## Ba2SnSb2 in Cmc21, at 600 K
r2SCAN+rVV10 results
phonon thermal conductivity in the a direction inside one 100 nm grain: 0.76 W m-1 K-1
κL along b in a single 100 nm grain: 0.41 W m-1 K-1
c-axis κph within one 100 nm crystallite: 0.41 W m-1 K-1

## rhombohedral Sb2Se2S in R3m, no. 160
HSE06 + spin-orbit coupling results
undoped thermopower S at 300 K with relaxation time inversely proportional to the DOS: -663 μV K⁻¹
undoped thermopower S at 600 K with relaxation time inversely proportional to the DOS: -408 μV K⁻¹
undoped thermopower S at 900 K with relaxation time inversely proportional to the DOS: -293 μV K⁻¹

## monoclinic CaLaAgTe3 in P21/m, no. 11
r2SCAN+rVV10 results
Ag a-axis RMS displacement at 298 K: 0.152 Å
square root of the b-axis mean-square displacement of Ag at 298 K: 0.129 Å
square root of the c-axis mean-square displacement (MSD) of Ag at 298 K: 0.125 Å
Ca a-axis RMS displacement at 298 K: 0.106 Å
square root of the b-axis mean-square displacement of Ca at 298 K: 0.105 Å
square root of the c-axis mean-square displacement (MSD) of Ca at 298 K: 0.117 Å

## cubic Th3Bi4 in I-43d, no. 220
r2SCAN+rVV10 results
Th root mean square displacement (1D RMSD) at 298 K: 0.084 Å
Bi root mean square displacement (1D RMSD) at 298 K: 0.084 Å

## triclinic MoF4 (molybdenum tetrafluoride) in P1, no. 1
r2SCAN+U+rVV10 and HSE06 results
remark: signs depend on the cell's orientation
piezoelectric stress coefficient e11: 0.03 C/m2
piezoelectric stress coefficient e12: 0.02 C/m2
piezoelectric stress coefficient e13: -0.03 C/m2
piezoelectric stress coefficient e14: 0.00 C/m2
piezoelectric stress coefficient e15: -0.05 C/m2
piezoelectric stress coefficient e16: -0.02 C/m2

## monoclinic Lu2WO6 in P2/c, no. 13
DFT-r2SCAN results
Lu root mean square displacement (1D RMSD) at 0 K: 0.029 Å
W root mean square displacement (1D RMSD) at 0 K: 0.025 Å
O root mean square displacement (1D RMSD) at 0 K: 0.053 Å

## Ca2P2O7 in P21/c, electrons
r2SCAN + spin-orbit coupling results
absolute Seebeck coefficient S(T = 600 K) at doping level N = 1e+18 cm⁻³: -500 μV K⁻¹
absolute Seebeck coefficient S(T = 600 K) at doping level N = 1e+19 cm⁻³: -304 μV K⁻¹
absolute Seebeck coefficient S(T = 600 K) at doping level N = 1e+20 cm⁻³: -128 μV K⁻¹

## orthorhombic La3OsO7 in Cmcm, no. 63
DFT-r2SCAN results
energy above the convex hull: 0.0 meV atom⁻¹
E_coh per atom: 6.61 eV per atom
mass density: 7.43 g/cm3
ΔEf with SOC: -2.990 eV per atom

## BaZnOS in Cmcm, electrons
r2SCAN + spin-orbit coupling results
maximum power factor per unit relaxation time (PF/τ) at 300 K: 3.5 ×10¹⁰ W/(m K² s)
maximum power factor per unit relaxation time (PF/τ) at 600 K: 12 ×10¹⁰ W/(m K² s)
maximum power factor per unit relaxation time (PF/τ) at 900 K: 24 ×10¹⁰ W/(m K² s)

## SrRh2Ge2 in I4/mmm
DFT-r2SCAN results
electron-phonon coupling strength: 0.21
share of the total EPC constant due to the three lowest-frequency phonon branches: 42 %
Tc: 0.00 K
Tc^aniso: 0.00 K
γ (with electron-phonon mass enhancement): 3.7 mJ/(K² mol of formula units)
sum of the spin-up and spin-down DOS at the Fermi energy: 0.26 per eV per atom

## tetragonal Sr2RhTaO6 in I4/m, no. 87, mobile electrons
HSE06 + spin-orbit coupling results
absolute Seebeck coefficient S(T = 900 K) at doping level N = 1e+18 cm⁻³: -678 μV K⁻¹
absolute Seebeck coefficient S(T = 900 K) at doping level N = 1e+19 cm⁻³: -480 μV K⁻¹
absolute Seebeck coefficient S(T = 900 K) at doping level N = 1e+20 cm⁻³: -285 μV K⁻¹
absolute Seebeck coefficient S(T = 900 K) at doping level N = 1e+21 cm⁻³: -123 μV K⁻¹

## monoclinic Sr2BiFeO6 in P21/c, no. 14, T = 300 K
r2SCAN+U results
median phonon mean free path for heat conduction: 27 nm
median phonon group velocity (heat-carrying modes): 2.9 km s⁻¹
median lifetime of heat-carrying phonons: 8.9 ps

## Ho(CH3ON)2(HCO2)3 in C2
DFT-r2SCAN results
remark: signs depend on the cell's orientation
piezoelectric stress coefficient e34: -0.04 C/m2
piezoelectric stress coefficient e36: -0.12 C/m2

## monoclinic Zn2InAsO6 in C2/c, no. 15, positive charge carriers (holes)
HSE06 + spin-orbit coupling results
absolute Seebeck coefficient S(T = 600 K) at doping level N = 1e+18 cm⁻³: 824 μV K⁻¹
absolute Seebeck coefficient S(T = 600 K) at doping level N = 1e+19 cm⁻³: 625 μV K⁻¹
absolute Seebeck coefficient S(T = 600 K) at doping level N = 1e+20 cm⁻³: 429 μV K⁻¹
absolute Seebeck coefficient S(T = 600 K) at doping level N = 1e+21 cm⁻³: 243 μV K⁻¹

## orthorhombic MgHg2S3 in Cmc21, no. 36
r2SCAN+rVV10 results
F_vib(50 K): 32 meV atom⁻¹
F_vib(100 K): 25 meV atom⁻¹
F_vib(200 K): 1 meV atom⁻¹
F_vib(298 K): -34 meV atom⁻¹
F_vib(600 K): -181 meV atom⁻¹
F_vib(1000 K): -436 meV atom⁻¹

## hexagonal RbCr3S3 in P63/m, no. 176, T = 300 K
DFT-r2SCAN results
median speed of heat-carrying phonons along the lowest-κ direction: 1.3 km s⁻¹
median lifetime of heat-carrying phonons along the direction of lowest thermal conductivity: 15 ps

## thorite (thorium orthosilicate)
DFT-r2SCAN results
ε∞: 3.51
ε_ion: 9.00
refractive index: 1.87
Δn: 0.057
reflectivity below the band gap: 0.092
αel: 8.79 Å³ per formula unit
observed: refractive index 1.8 (thorite, at 589 nm)

## orthorhombic LaO(NO3) (lanthanum oxynitrate) in Pcca, no. 54
r2SCAN+rVV10 and r2SCAN results
hole Fröhlich coupling constant: 5.95
effective longitudinal optical phonon frequency: 55 meV

## orthorhombic Ba2YAlS5 in Cmc21, no. 36
r2SCAN+rVV10 results
specific isochoric heat capacity cv at T = 298 K: 0.372 J g⁻¹ K⁻¹

## tetragonal KAg2PS4 in I-42m, no. 121
DFT-r2SCAN results
stiffness matrix element C11: 72.5 GPa
stiffness matrix element C12: 48.4 GPa
stiffness matrix element C13: 34.0 GPa
stiffness matrix element C33: 38.7 GPa
stiffness matrix element C44: 16.4 GPa
stiffness matrix element C66: 25.8 GPa

## rhombohedral MgCd4Se5 in R3m, no. 160
r2SCAN and r2SCAN+rVV10 results
remark: signs depend on the cell's orientation
linear EO (Pockels) coefficient r33: 3.30 pm/V
linear EO (Pockels) coefficient r22: -2.91 pm/V
linear EO (Pockels) coefficient r13: -1.95 pm/V
linear EO (Pockels) coefficient r51: -1.91 pm/V

## Ca4N2Te in Cmcm
DFT-r2SCAN results
remark: has imaginary modes
ε∞: 6.51
refractive index: 2.55
Δn: 0.027
reflectivity below the band gap: 0.191
αel: 23.0 Å³ per formula unit
largest ωLO among the polar modes: 514 cm⁻¹

## ZnSnAs2 in P-4m2, at 300 K
r2SCAN+rVV10 results
median phonon mean free path for heat conduction: 230 nm
median phonon group velocity (heat-carrying modes): 2.4 km s⁻¹
median lifetime of heat-carrying phonons: 93 ps

## alpha-tin(II) telluride
r2SCAN+rVV10 results
upper bound on the polar well depth: 1.0 meV atom⁻¹
total-energy difference E(nonpolar reference) − E(polar): 1.0 meV atom⁻¹

## cristobalite-type boron phosphate in I-4, no. 82, T = 600 K
DFT-r2SCAN results
phonon thermal conductivity in the a direction inside one 100 nm grain: 17 W m-1 K-1
κL along b in a single 100 nm grain: 17 W m-1 K-1
c-axis κph within one 100 nm crystallite: 15 W m-1 K-1

## hexagonal NaSrAs in P-62m, no. 189
r2SCAN+rVV10 and r2SCAN results
maximum longitudinal piezoelectric modulus e: 0.10 C/m2
longitudinal d_max: 1.8 pC/N
highest shear-mode piezoelectric charge coefficient: 3.6 pC/N
abs(dh): 0.0 pC/N
largest longitudinal piezoelectric voltage constant: 13.4 mV m/N
maximum thickness-mode electromechanical coupling coefficient k_t²: 0.1 %

## hcp yttrium
DFT-r2SCAN results
pressure coefficient of the highest-frequency mode: 6.2 cm-1/GPa
Gruneisen parameter of the highest phonon mode: 2.00
smallest Gruneisen parameter of phonon modes at 50 cm-1 and above: 0.5
bulk modulus: 41 GPa
observed: bulk modulus 41.2 GPa (298 K)

## monoclinic BiCuO2 in P21/m, no. 11, positive charge carriers (holes)
HSE06 + spin-orbit coupling results
absolute Seebeck coefficient S(T = 600 K) at doping level N = 1e+18 cm⁻³: 763 μV K⁻¹
absolute Seebeck coefficient S(T = 600 K) at doping level N = 1e+19 cm⁻³: 565 μV K⁻¹
absolute Seebeck coefficient S(T = 600 K) at doping level N = 1e+20 cm⁻³: 368 μV K⁻¹
absolute Seebeck coefficient S(T = 600 K) at doping level N = 1e+21 cm⁻³: 185 μV K⁻¹

## Mn2InCr3Se8 in R-3m
DFT-r2SCAN results
centroid of the Mn-projected phonon DOS: 163 cm⁻¹
centroid of the In-projected phonon DOS: 118 cm⁻¹
centroid of the Cr-projected phonon DOS: 217 cm⁻¹
centroid of the Se-projected phonon DOS: 151 cm⁻¹

## rhombohedral GaPO4 (gallium orthophosphate) in R-3, no. 148
DFT-r2SCAN results
remark: has imaginary modes
maximum imaginary frequency in the phonon spectrum (given as negative): -31 cm⁻¹
maximum phonon wavenumber: 1275 cm⁻¹
zone-center wavenumber νLO of the highest longitudinal mode: 1252 cm⁻¹

## rhombohedral ZnInF6 in R-3, no. 148
DFT-r2SCAN results
centroid of the Zn-projected phonon DOS: 234 cm⁻¹
centroid of the In-projected phonon DOS: 161 cm⁻¹
centroid of the F-projected phonon DOS: 269 cm⁻¹

## monoclinic CuGaTeS in Cc, no. 9, positive charge carriers (holes)
HSE06 + spin-orbit coupling results
absolute Seebeck coefficient S(T = 900 K) at doping level N = 1e+18 cm⁻³: 670 μV K⁻¹
absolute Seebeck coefficient S(T = 900 K) at doping level N = 1e+19 cm⁻³: 473 μV K⁻¹
absolute Seebeck coefficient S(T = 900 K) at doping level N = 1e+20 cm⁻³: 288 μV K⁻¹
absolute Seebeck coefficient S(T = 900 K) at doping level N = 1e+21 cm⁻³: 142 μV K⁻¹